First-principles data

Lu2Mo3O12 (P-42_1m) / r²SCAN / net magnetic moment 0.00 μB per atom
α-Cu(NO3)2 / r²SCAN+U / net magnetic moment 0.00 μB per atom
RbSrSb (P4/nmm) / r²SCAN+rVV10 / net magnetic moment 0.00 μB per atom
CaZn15S16 (Pm) / r²SCANh / net magnetic moment 0.00 μB per atom